Calculated properties

We ran DFT (r2SCAN) on Be2SiO4 in #58 and found that its formation energy is -2.85 eV per atom. As measured, Be2SiO4 (R-3) has a formation enthalpy of -2145.6 kJ/mol (298 K).
When CrH(NH2)2 in Cmcm is calculated with r2SCAN+rVV10, the formation energy is -0.37 eV per atom.
When Cs4SrMnTe4 in I222 is calculated with DFT (PBE), the formation energy is -1.02 eV per atom.
When LiCaP in #194 is calculated with LAK, the formation energy is -1.13 eV per atom.